Calculated properties

Mg2HfNi9 [R-3m] by r²SCAN => mean Bader basin volume (Mg) 5.5 Å³, mean Bader basin volume (Hf) 13.7 Å³, mean Bader basin volume (Ni) 14.0 Å³
Rb2Cd2Se2S [C2/m] by r2SCAN+rVV10 => electron density of states mass 0.24 m_e, effective density of conduction states at 300 K 3e+18 per cm³, distance to the next conduction band 1.49 eV, hole mass 1.2 m_e, hole density of states mass 2.8 m_e, effective density of valence states at 300 K 1.2e+20 per cm³